- titanium dioxide (anatase): PBE energy relative to the Pbca structure -14.96 meV/atom
- HfO2 (hafnium oxide) (space group P4_2/nmc, No. 137): r2SCAN (remark: doubtful: it includes the strain energy of another functional's geometry) energy relative to the Pbca structure 41.23 meV/atom
- hexagonal WO3 (space group P6/mmm): LDA energy relative to the Pbca structure 27.97 meV/atom
- CdAs (space group P6_3/mmc, No. 194): LAK (remark: doubtful: it includes the strain energy of another functional's geometry) energy relative to the Pbca structure 354.6 meV/atom
- PdS2 (palladium disulfide) (space group P-3m1, No. 164): PBEsol (remark: doubtful: it includes the strain energy of another functional's geometry) energy relative to the Pbca structure 6.42 meV/atom
- CdSb (cadmium antimonide) (space group P6_3mc, No. 186): PET-OMat-S (machine-learned potential) energy relative to the Pbca structure 191.3 meV/atom